Computed values

Task: estimate the MACE-MPA-0 (machine-learned potential) result for Cs2InCrCl6 (Fm-3m) (remark: not the ground state).
Answer: ΔHf -1.58 eV atom⁻¹